Al2Ga3SbAs4 in Cm by r²SCAN+rVV10 => crystal density 4.80 g/cm³, formation energy with respect to competing phases 19 meV per atom, cohesive energy 3.60 eV per atom
CsSiCl3 in R3m by r²SCAN+rVV10 => volume per atom 31 Å^3/atom
Hg2P2O7·2H2O in P-1 by DD-RSH-CAM with spin-orbit coupling => computed energy by which the lowest direct gap exceeds the band gap with the DD-RSH-CAM functional 0.07 eV
TlPdZrLi in F-43m by hybrid DFT (HSE06) => computed min. direct gap 1.49 eV
AlYGe in Cmcm, element: Ge by PBEsol, harmonic => minimum PBEsol ω_opt at Γ (< 0 if imaginary) 96 cm^-1, ω_max(Γ) (PBEsol, no NAC) 313 cm^-1, lowest phonon frequency at cell-doubling q-points (PBEsol, negative if imaginary) 76 cm^-1, most negative imaginary-mode wavenumber calculated with the PBEsol functional (0 if none) 0 cm^-1, maximum lattice vibrational frequency at the PBEsol level 314 cm^-1, mean vibrational frequency calculated with the PBEsol functional 178 cm^-1
Pd3Mg3GeSb2 in Imm2, wavelength: 633, thickness: 10 by DFT (PBEsol) => lowest plasma energy ħω_p over all polarisations 5.18 eV, spectral width of the transparent region above the lowest plasmon frequency 0.00 eV, 633 nm reflectivity 71 %, quasi-static Q_LSPR (−ε1/ε2) at 633 nm 1.92, lightness in CIE L*a*b* colour space 61, a* value 48
RuTiB in P-62m by PET-OMAD, quasi-harmonic to first order (on a structure that the potential relaxed and DFT didn't) => MLIP-predicted CLTE at T = 300 K, averaged over the three axes 8.5 10⁻⁶/K, average coefficient of linear thermal expansion between 300 and 1000 K from a machine-learned interatomic potential 9.7 10⁻⁶/K, Grüneisen γ (300 K, ML potential) 1.94, a-axis CTE at 300 K (MLIP) 6.5 10⁻⁶/K, linear thermal expansion coefficient along the b axis at 300 K from a machine-learned potential 6.5 10⁻⁶/K, thermal expansion coefficient along the c axis at 300 K from a machine-learned potential 12.4 10⁻⁶/K
monoclinic LuKRb2F6 by DFT (r2SCAN) => volume per atom 19 Å^3/atom